Simulation summary

protolysis of Hf(N(CH₃)₂)4 by CH₃OH in the gas phase, giving Hf(N(CH₃)₂)3(CH₃O) and HN(CH₃)₂ by transition-state theory with Eckart tunneling on ωB97M-V//ωB97X-D3(BJ) (remark: this method missed its lab check on rates; overstated, as the saddle lies below the reactants) -> log10 P_rxn (per collision, T = 100 °C, high-pressure limit) -0.6, log10 P_rxn (per collision, T = 200 °C, high-pressure limit) -1.6, log10 P_rxn (per collision, T = 300 °C, high-pressure limit) -2.2, log10 P_rxn (per collision, T = 400 °C, high-pressure limit) -2.7
gas-phase protolysis TaH3Cp2 + N2H4 → TaH3(NH2NH)Cp + CpH by transition-state theory with Eckart tunneling on ωB97M-V//ωB97X-D3(BJ) (remark: this method missed its lab check on rates) -> log10 P_rxn (per collision, T = 100 °C, high-pressure limit) -24.6, log10 P_rxn (per collision, T = 200 °C, high-pressure limit) -20.6, log10 P_rxn (per collision, T = 300 °C, high-pressure limit) -17.9, log10 P_rxn (per collision, T = 400 °C, high-pressure limit) -16.0